Simulation summary

Crystal & Symmetry & Theory & Onset of strong absorption (10 per μm) [eV] & Reflectance at 589 nm [%] & Refractive index at 589 nm & Extinction coefficient at 589 nm & Refractive index at 193 nm & Extinction coefficient at 193 nm \\
\hline
orthorhombic C$_{2}$N$_{2}$O & Cmce & optPBE-vdW & 6.243 & 5.927 & 1.644 & 0.000 & 2.409 & 0.227 \\
orthorhombic Cs$_{4}$Li$_{2}$PBi & Amm2 & r2SCAN & 2.034 & 33.43 & 3.604 & 0.677 & 0.985 & 0.858 \\
monoclinic Pb$_{2}$BiNbO$_{6}$ & C2/m & M06-SX & 4.055 & 19.24 & 2.563 & 0.000 & 2.373 & 1.792 \\
ScCl3 & Pmmn & DSH & 6.785 & 7.653 & 1.765 & 0.000 & 2.156 & 0.001 \\